Sc3CuRh2Ga3 (P-62m); PET-OMAD-S (machine-learned potential); formation energy -0.77 eV per atom
ordered Mg0.4Cd0.6Se (Cm); r2SCAN; formation energy -1.04 eV per atom
Mg2NbRh4In (P4/mmm); PET-OMat-S (machine-learned potential); formation energy -0.54 eV per atom
RbAgMgCl4 (I4mm); PBEsol; formation energy -1.39 eV per atom